Computed values

PBE+D3(BJ) predicts that a 2D sheet of trigonal SSeW (P-3m1, no. 164) (1 layer) has a cleavage energy of 0.57 J m-2.
MACE-MPA-0+D3(BJ) (machine-learned potential) gives a 2D sheet of monoclinic S<sub>4</sub>Se<sub>2</sub>W<sub>3</sub> (Cm, no. 8) (1 layer) a cleavage energy of 0.53 J m-2.